monoclinic Ag6Si (C2/m) by r²SCAN → Si-site bond length averaged over the 12 nearest neighbours 2.904 Å
monoclinic TiTaSi2 (P2/m) by r²SCAN → Si-site bond length averaged over the 12 nearest neighbours 2.788 Å